Simulation summary

- CsGaS2-mC16 (C2/c): DFT (r2SCAN) static dielectric constant ε_0 7.8
- orthorhombic Na₂PdS₂ (Cmc2₁): r2SCAN+rVV10 ΔE_f -1.03 eV per atom